Computed values

With r2SCAN+rVV10//rev-vdW-DF2, we obtain for Al(CH₃)BrCl adsorbate on Al₃Ti(110), Al-terminated (remark: the same calculation in rev-vdW-DF2 missed its lab check) an adsorption energy (negative values indicate binding) of -1.92 eV and a formation energy referenced to solid Al and gas-phase HBr, CH₄, HCl and H₂ of -3.46 eV.
With optB88-vdW//rev-vdW-DF2, we obtain for HN(CH3)2 adsorbed on Si/Ti-terminated Ti5Si3(0001) (remark: the same calculation in rev-vdW-DF2 missed its lab check; the program warned about an electronic state) an adsorption energy (negative values indicate binding) of -1.46 eV and a formation energy relative to CH₄(g), NH₃(g) and H₂(g) of 0.41 eV.
With ωB97M-V//r2SCAN+rVV10, we obtain for ZnEt2 adsorbed on fluorinated wurtzite ZnO(10-10), with 11.9 F per nm² (molecular adsorbate, areal density 0.50 nm⁻²) (remark: not checked against measurements; the surface is metastable, as it has a lower form; a bond of the surface opens) an E_ads (negative for stable adsorption) of -1.08 eV.
With r2SCAN+rVV10, we obtain for MeOH adsorbed on Ir(111), with a quarter layer of O in fcc hollows (2×2) (molecular adsorbate, areal density 0.98 nm⁻²) (remark: not checked against measurements) an E_ads (negative for stable adsorption) of -1.07 eV.
Calculations on adsorbed CH₂ on amorphous SiO₂ at an OH coverage of 4.1 groups per nm² (molecular adsorbate, areal density 0.69 nm⁻²) with HSE06-D3//r2SCAN+rVV10 (remark: the same calculation in r2SCAN+rVV10 missed its lab check; one small patch, and a learned potential made the glass; the surface is metastable, as it has a lower form; at best metastable, as a reacted form is lower in r2SCAN+rVV10) yield an E_ads (negative for stable adsorption) of -0.19 eV.
With rev-vdW-DF2//r2SCAN+rVV10, we obtain for CoCp(CO)2 adsorbed on β-Si3N4(0001) with 6.0 OH and 6.0 NH per nm² (molecular adsorbate, areal density 0.67 nm⁻²) (remark: not checked against measurements; the surface is metastable, as it has a lower form) an E_ads (negative for stable adsorption) of -0.52 eV.
With rev-vdW-DF2, we obtain for SiMe3F adsorbed on bare Co(0001) (coverage 1.19 per nm², intact) (remark: the same calculation in r2SCAN+rVV10 missed its lab check; at best metastable, as a reacted form is lower in r2SCAN+rVV10) an E_ads (negative for stable adsorption) of -0.40 eV.
With r2SCAN+rVV10, we obtain for SiMe3(NHSiMe3) adsorbed on bare β-Mo2N(001) (molecular adsorbate, areal density 0.69 nm⁻²) (remark: this method missed its lab check; the surface is metastable, as it has a lower form; at best metastable, as a reacted form is lower in r2SCAN+rVV10) an E_ads (negative for stable adsorption) of -1.33 eV.
Calculations on H₂O₂ adsorbed on Si₀.₅Ge₀.₅(100) terminated by OH at every dimer Si and H at every dimer Ge, on alternating sides of the row (molecular adsorbate, areal density 0.82 nm⁻²) with RPBE-D3//r2SCAN+rVV10 (remark: not checked against measurements; one random arrangement of the alloy; at best metastable, as a reacted form is lower in r2SCAN+rVV10) yield an E_ads (negative for stable adsorption) of -0.56 eV.
Calculations on Al(CH3)2Cl adsorbed on Al-terminated θ-CuAl2(001) with r2SCAN+rVV10//rev-vdW-DF2 (remark: the same calculation in rev-vdW-DF2 missed its lab check) yield an adsorption energy (negative values indicate binding) of -1.44 eV and an E_f (vs. Al(s), CH₄(g), HCl(g), H₂(g)) of -1.22 eV.
Calculations on SiMe3(NMe2) adsorbed on fluorinated bixbyite In2O3(111), with 3.4 bridging F per nm² (molecular adsorbate, areal density 0.56 nm⁻²) with r2SCAN+rVV10 (remark: not checked against measurements) yield an E_ads (negative for stable adsorption) of -1.38 eV.
With vdW-DF2, we obtain for HBr adsorbed on bare TiN(100) (coverage 0.86 per nm², intact) (remark: the same calculation in r2SCAN+rVV10 missed its lab check; the program warned about an electronic state; at best metastable, as a reacted form is lower in r2SCAN+rVV10) an E_ads (negative for stable adsorption) of -0.24 eV.